DFT results

gas-phase dissociative ionization e⁻ + SeH(tBu) → Se(tBu)⁺ + H + 2 e⁻ by B2GP-PLYP-D3(BJ)//ωB97X-D3(BJ) (remark: not checked against measurements) → 0 K thermochemical limit for the reaction 11.49 eV
gaseous MoCp2(OMe)⁻, anion of: bis(cyclopentadienyl)(methoxo)molybdenum by ωB97M-V//ωB97X-D3(BJ) → ground-state 2S + 1 value 1
interstitial Sb in organosilicate glass (SiCOH) with a methyl-to-Si ratio of 1, charge +2, Fermi level at mid-gap, mean over cells' lowest sites by r2SCAN meta-GGA (remark: not checked against measurements; the glass is a bond-switching model) → E_sol (ref. bulk Sb) 5.96 eV, E_sol (ref. free Sb atom) 3.42 eV
amorphous InGaZnO4 (a-InGaZnO4), Zn atom (neighbours O at 2.00, 2.01, 2.03, 2.03 and 2.17 Å; nearest metal In at 3.04 Å; 2.41 Å from the defect) at interstitial H (charge +1; as a hydroxyl; nearest metals Zn at 2.3 Å, Zn at 2.4 Å, Zn at 2.5 Å, In at 2.5 Å and In at 2.7 Å) by LAK on r2SCAN geometries (remark: such values missed their lab check; a learned potential made the glass) → ⁶⁷Zn quadrupolar coupling constant C_Q 11.2 MHz, EFG asymmetry parameter η 0.86
polar orthorhombic (Pca21) Hf0.5Zr0.5O2 with Sn on 6.25% of the cation sites, (001) film at -2% biaxial strain, one quasi-random Hf15Zr15Sn2O64 cell, single domain, axis 1 the long one and 3 along the polarization as counted from fluorite by r2SCAN meta-GGA (remark: not checked against measurements) → effective piezoelectric coefficient d33,f of a clamped film along the film normal -2.14 pm/V
Si-substituted Pbca HfO2 (antipolar orthorhombic), Si/(all cations) = 6.25%, clamped to the polar phase's (001) plane at -1% biaxial strain, in its own lowest orientation, one quasi-random Hf30Si2O64 cell by GGA-PBEsol (remark: not checked against measurements) → relative energy with respect to the ferroelectric Pca2_1 film 10.4 meV per formula unit
Hf(OMe)4 adsorbed on bare W(110), coverage 0.88 per nm², intact by r2SCAN+rVV10 → adsorbate net charge from Bader analysis -0.48 e, work function change upon adsorption -1.31 eV
the aqueous conversion of [Ba(C5H7O2)(H2O)7]⁺ (distorted tricapped trigonal prismatic, singlet, ligand bound by 2 carbonyl O) to [Ba(C5H7O2)(H2O)6]⁺ (dodecahedral, singlet, ligand bound by 2 carbonyl O), balanced by liquid water; ligand, in any protonation state: acetylacetonate by PBE0-D3(BJ)/SMD//B3LYP-D4 with no outer waters (remark: not checked against measurements) → ΔG° at 25 °C -2.1 kJ mol⁻¹
anatase TiO2 [I4_1/amd, #141], Ni_Ti defect by G₀W₀@r2SCAN + r2SCAN relaxation energies (remark: less sure for a partly filled d or f shell; the host's gap is unsure; not converged with the cell's size; not checked against measurements) → (-/0) acceptor level above the valence band 1.55 eV
(Mg, Ti)-codoped w-AlN with Mg on 8.33% and Ti on 8.33% of cation sites, stress-free, one quasi-random Al40Mg4Ti4N48 cell, uniform polarization reversal through the layered hexagonal structure by r2SCAN+rVV10 (remark: not checked against measurements) → transition-state energy for polarization switching, relative to the initial polar state 143.7 meV per formula unit, energy offset of the reversed-polarization state from the starting state, without dopant migration 5.8 meV per formula unit, P_s along c (ΔP/2) 129.0 μC/cm²
Sc(Me-amd) adsorbed on Al/Sc-terminated Al3Sc(111), Me-amd: N,N'-dimethylacetamidinate by rev-vdW-DF2 (remark: this method missed its lab check) → formation energy taking Sc(s), CH4(g), NH3(g) and H2(g) as the reference states 2.16 eV
AlMe2Cl adsorbed on hydroxylated bixbyite Y2O3(111), with 3.1 bridging OH per nm², coverage 0.52 per nm², intact by r2SCAN+rVV10 (remark: not checked against measurements; counts from the monomer, though the vapour can be largely dimers) → binding energy to the surface (negative if bound) -3.38 eV
*CO2 → *CO + *O on Al3Ti(110) (Al-terminated) by harmonic transition-state theory on RPBE//rev-vdW-DF2 → log₁₀ of the forward rate constant k_f (s⁻¹) at 200 °C 12.3, log₁₀ of the forward rate constant k_f (s⁻¹) at 300 °C 12.5, log₁₀ of the forward rate constant k_f (s⁻¹) at 400 °C 12.6, log10 of the reverse rate constant in s⁻¹ at 300 °C, per site at unit coverages -1.3, log10 of the reaction probability per gas-surface collision at 300 °C -3.8
H_ad on NiAl(110) (mixed Al/Ni termination), 1.4 H atoms/nm², most stable site by r2SCAN+rVV10 on rescaled rev-vdW-DF2 geometries (remark: the same calculation in rev-vdW-DF2 missed its lab check on pure metals) → reaction energy for 1/2 H2(g) → H(ads) (negative means exothermic) -0.47 eV
P42/nmc-phase Hf0.5Zr0.5O2 with 3.12% Ca cation substitution, charge-compensated by vacancies on 1.56% of O sites, plus uncompensated vacancies on another 3.12% of O sites, stress-free, one quasi-random Zr16Hf15CaO61 cell by HSE06 hybrid DFT (remark: not checked against measurements; the tetragonal cell is distorted, and is tetragonal only on average) → shortest edge length of the pseudo-cubic unit cell 5.082 angstrom, middle pseudocubic lattice parameter 5.089 angstrom, longest pseudocubic lattice constant 5.169 angstrom
Ru(C2H5)_ads on ruthenium (0001) by rev-vdW-DF2 → shortest Ru(adsorbate)–Ru(surface) bond length 2.35 angstrom, longest Ru–C bond in the adsorbed species 2.40 angstrom, longest C–H bond in the adsorbed species 1.18 angstrom, adsorbate C–C bond length 1.49 angstrom, Ru–H bond length in the adsorbate 1.93 angstrom